Simulation summary

With LAK on r2SCAN geometries, we obtain for molybdenum-doped rutile GeO₂ (P42/mnm), 2.08% Ge-site substitution, 7.5×10²⁰ cm⁻³ (periodic array of neutral dopants, at the undoped r2SCAN lattice, no spin-orbit coupling) (remark: not checked against measurements) a theoretical mean energy of the third-lowest majority-spin Mo d level in the gap (above the valence band edge) of 2.83 eV, a theoretical bottom of the third-lowest majority-spin Mo d level in the gap (above the valence band edge) of 2.82 eV, a theoretical top of the third-lowest majority-spin Mo d level in the gap (above the valence band edge) of 2.83 eV, a filling of the third-lowest majority-spin Mo d level in the gap of 0.0 % and a share on Mo of the third-lowest majority-spin Mo d level in the gap of 77 %.